Formula & Space group & Functional & Mean Bader basin volume (K) [Å³] & Mean Bader basin volume (Ti) [Å³] & Mean Bader basin volume (H) [Å³] & Mean Bader basin volume (S) [Å³] & Mean Bader basin volume (O) [Å³] \\
\hline
KTi(SO4)2·H2O & #11 & r2SCAN+U & 19.1 & 8.2 & 1.8 & 3.5 & 15.5 \\